Q: What does r²SCAN+rVV10 give for C10H22Cl6Ga2Se2 (space group P-1, triclinic)?
A: The single-crystal elastic constant C45 is -0.2 GPa, the single-crystal elastic constant C46 is 0.5 GPa and the single-crystal elastic constant C56 is 1.5 GPa.